First-principles data

ScOs2 (P63/mmc)
functional: HSE06
remark: not checked against measurements
resistivity–mean free path product for transport along a, constant-λ approximation: 19.5 ×10⁻¹⁶ Ω m²
ρ₀λ product along c (constant mean free path approximation): 6.43 ×10⁻¹⁶ Ω m²
product of bulk resistivity and electron mean free path, averaged over current directions, with constant mean free path: 11.6 ×10⁻¹⁶ Ω m²

bond scission of adsorbed CCHCHCHC that gives CCHCHCC* and H* on ruthenium (10-15)
functional: rev-vdW-DF2
stretched C-H bond length in the TS geometry (bond breaking): 1.70 Å
ν_imag of the transition state (magnitude, slab frozen): 891 cm-1
net Bader charge of the adsorbate at the transition state: -1.32 e
ZPE correction to the forward barrier: -0.16 eV

the gas-phase reaction AlH2F → AlF + H2
functional: transition-state theory on r2SCAN-D4//ωB97M-V with Lindemann falloff
remark: the same calculation in ωB97M-V missed its lab check on main-group rates; the program warned about an electronic state
log10 k (s⁻¹) at 300 °C in 100 Pa N2: -17.2

atomic H adsorbed on Ni/Si-terminated NiSi(111) precovered with 0.6 iPr-dad per nm², 1.54 nm² cell, iPr-dad: 1,4-diisopropyl-1,4-diazabutadiene
functional: optB88-vdW//rev-vdW-DF2
remark: the same calculation in rev-vdW-DF2 missed its lab check on clean surfaces; the clean surface's cell may differ in width
ΔΔE_ads vs. clean surface (positive = weaker binding): 0.00 eV